{"formula": "the gas-phase reaction Ru(iPr-amd)2(CO)2 → Ru(iPr-amd)2(CO) + CO", "case": "iPr-amd: N,N'-diisopropylacetamidinato", "xc": "PBE0-D3(BJ)", "remark": "this method missed its lab check", "bond dissociation enthalpy at 298 K [kJ mol⁻¹]": 208.9, "ΔS_rxn at 298 K and 1 bar [J/(mol K)]": 179}
{"formula": "the gas-phase reaction Fe(CO)4(PEt3) → Fe(CO)4 + PEt3", "xc": "ωB97M-V//PBE0-D3(BJ)", "remark": "this method missed its lab check; unsure, as CCSD(T) disagrees; a ground state's spin is unsure", "bond dissociation enthalpy at 298 K [kJ mol⁻¹]": 194.8, "reaction Gibbs energy, Δ_rG, at T = 298 K and p = 1 bar [kJ mol⁻¹]": 127, "reaction Gibbs energy, Δ_rG, at T = 500 K and p = 1 bar [kJ mol⁻¹]": 81, "reaction Gibbs energy, Δ_rG, at T = 700 K and p = 1 bar [kJ mol⁻¹]": 35}